Simulation summary

| Formula | Case | Functional | Remark | Energy relative to Ab Ba stacking [meV per unit cell] | Interlayer spacing between the facing atomic planes [Å] |
|---|---|---|---|---|---|
| antiparallel bilayer of boron phosphide in Ab Ac stacking | stacking written from the bottom layer up, anion sites capitalized | rev-vdW-DF2 | not checked against measurements | -11.72 | 3.847 |